Q: What does r2SCAN meta-GGA give for Rh₃OsW₂ in #13?
A: The bulk modulus is 331 GPa.

Q: What does r2SCAN meta-GGA give for Al₂InBO₆ in #62?
A: The volume is 9 Å³ per atom.

Task: estimate the r²SCAN+U result for MoCrO₄ in #65.
Answer: largest atomic moment 2.43 μB, magnetisation 0.73 T and lead of parallel spins over the best other order 23 meV per magnetic atom

Q: What does r2SCAN meta-GGA give for La3Ga2CrO9 in P212121?
A: The formation energy is -3.0 eV per atom.

Q: What does r²SCAN+rVV10 give for the (0001) BaO surface in #194?
A: The surface energy is 0.4 J/m².

Q: What does r²SCAN+rVV10 give for Cs5RbPtTe2 in Pm?
A: The formation energy is -0.8 eV per atom.

Task: estimate the r2SCAN meta-GGA result for Al₄NiCo₂Mn in #166.
Answer: shear modulus 87 GPa and Young's modulus 221 GPa

Task: estimate the HSE06 hybrid DFT result for H₇ONGe₂I₆ in #146.
Answer: calculated least direct gap 1.77 eV

Q: What does HSE06 hybrid DFT give for Sr₃PI₃ in #214?
A: The calculated band gap is 2.8 eV.

Task: estimate the r²SCAN+rVV10 result for the (10-2) surface of Zn3SnPN5 in P21.
Answer: surface energy 1.6 J/m²

Q: What does r²SCAN, harmonic give for PtSi in #19?
A: The lowest optical phonon at Γ (negative if imaginary) by r2SCAN is 42 cm⁻¹, the highest phonon at Γ without the LO shift by r2SCAN is 414 cm⁻¹, the lowest phonon among the waves that double the cell (negative if imaginary) by r2SCAN is 39 cm⁻¹, the most imaginary phonon (negative, or 0 if there is none) by r2SCAN is 0 cm⁻¹, the top of the phonon spectrum by r2SCAN is 424 cm⁻¹ and the mean phonon frequency by r2SCAN is 209 cm⁻¹.

Task: estimate the r²SCAN+rVV10 result for HgMg₃K₂₄I₃₂ in #221.
Answer: formation energy -1.5 eV per atom

Q: What does r2SCAN meta-GGA give for Sn₃HgAg₇GdTe₄Se₈ in #1 (remark: the magnetic order is undecided)?
A: The largest atomic moment is 6.99 μB, the magnetisation is 0.11 T and the lead of parallel spins over the best other order is 0.0 meV per magnetic atom.

Task: estimate the DFT (PBEsol) result for Ru₃TaC in #221.
Answer: magnetic moment 0.0 μB per atom

Q: What does r²SCAN+rVV10 give for the (101) AlHg₂CuSe₄ surface in #82 (remark: may be polar)?
A: The surface energy is 0.5 J/m².

Q: What does band alignment (HSE06, as a correction to r²SCAN+rVV10) give for the (0001) ZnBeAsI surface in #156 (remark: from the mean of two unlike faces)?
A: The margin for making hydrogen at pH 7 by HSE06 is 1.22 eV, the margin for making oxygen at pH 7 by HSE06 is -1.10 eV and the limiting margin for splitting neutral water by HSE06 at the most stable face is -1.10 eV.

Q: What does HSE06 hybrid DFT give for AlNaSiTeSe₂S in #1?
A: The calculated least direct gap is 2.81 eV and the calculated band gap with spin-orbit coupling is 2.81 eV.

Task: estimate the r2SCAN meta-GGA result for Hf2Ta4C5 in R-3m.
Answer: shear modulus 197 GPa and Young's modulus 481 GPa

Q: What does r2SCAN meta-GGA give for Ga₅Cd₅Zr₁₆N₈ in #160?
A: The bulk modulus is 135 GPa.

Task: estimate the HSE06 hybrid DFT result for SnMnO₄ in #14.
Answer: calculated band gap 2.6 eV

Q: What does r2SCAN meta-GGA give for Zr₂SiSe in #63?
A: The shear modulus is 59 GPa and the Young's modulus is 150 GPa.

Q: What does DFT (PBEsol) give for the (112̄0) Al₃VZr₂ surface in #166?
A: The surface energy is 2.0 J/m².

Task: estimate the HSE06 hybrid DFT result for PaNdO₄ in #166 (remark: 4f levels left out).
Answer: calculated band gap 5.0 eV

Q: What does HSE06+D3 give for W₃Se₅S in #36?
A: The formation energy is -0.7 eV per atom.